At the MACE-MPA-0 (machine-learned potential) level, orthorhombic Ag2SiSeTe2 in Cmc2_1, no. 36 shows a ΔH_f of -0.15 eV per atom.